First-principles data

| Compound | Space group | Case | Method | Remark | Substitution energy [eV] |
|---|---|---|---|---|---|
| CGe3Si3Sn | Pmm2, no. 25 | P substitutional on C, 1 in every 4 substituted | SOGGA | doubtful: it includes the strain energy of another functional's geometry | -1.88 |
| Mn2Co4AlGe | R-3m | Cd substituting for Mn, 1 in 8 | r2SCAN+rVV10 | - | 2.60 |